Computed values

compound; space group; system; theory; remark; surface energy [J/m²]
V5Ir4Pt(110); P4/mmm; 7.7 Å film; vdW-DF3-opt1; doubtful: it includes the strain energy of another functional's geometry; 3.28
Sc2MnRh3; Cmmm; (010) surface, 19.7 Å film; r²SCAN; doubtful: it includes the strain energy of another functional's geometry; 1.88
WVO4(100); Pmn21; 5.6 Å film; PET-OMat-S (machine-learned potential); -; 1.65
FeCo2(001); C2/m; 15.8 Å film; r²SCAN; doubtful: it includes the strain energy of another functional's geometry; 2.90
NbWMo(100); C2/m; 7.8 Å film; r²SCAN; -; 3.32
TaPt2Pd(100); Pmmn; 13.6 Å film; PBEsol; -; 2.16
Pb3S2Se; P21/m; (010) surface, 4.2 Å film; WC; doubtful: it includes the strain energy of another functional's geometry; 0.29
Ti2WRh(110); P4/mmm; 4.4 Å film; LDA; doubtful: it includes the strain energy of another functional's geometry; 2.80
TaNbC2(101); I41/amd; 11.9 Å film; r²SCAN; -; 2.35
Ga2AlN2As(100); Imm2; 3.4 Å film; r²SCAN; -; 0.70
CsCaSbBr6(11-20); P312; 7.3 Å film; HSE06; -; 0.12
MgZrPtPd(110); F-43m; 13.7 Å film; EAM (force field); -; 1.45